First-principles data

* W2C (Pbcn), dilute Si solute: DFT-r2SCAN heat of solution of Si 2.19 eV, heat of solution of Si at saturation 2.66 eV, change of volume by one atom of Si -2.5 Å³
* FeAlO4 (P21/c): DFT-r2SCAN volume 8.9 Å³/atom
* NiTa₂O₆ (P4₂/mnm): r2SCAN+U+rVV10 density 8.48 g/cm³, energy above competing phases -34 meV/atom
* Cr4OsGaC2 (Pmmn), no spin: DFT-r2SCAN density 9.45 g/cm³, cohesive energy 4.92 eV/atom, states at Fermi level 0.734 per eV per atom
* berlinite-type BPO₄: DFT-HSE06 theoretical least direct gap 9.57 eV
* Mn₅PdS₈ (C2/m): DFT-r2SCAN density 4.05 g/cm³, energy above competing phases 54 meV/atom, cohesive energy 3.96 eV/atom, states at Fermi level 0.32 per eV per atom
* HfNiSn half-Heusler, (100) face, spin polarization neglected: r2SCAN+rVV10 surface energy 2.33 J/m2
* Ba₂Sb₂O₇ (P1̄): DFT-HSE06 theoretical band gap 3.42 eV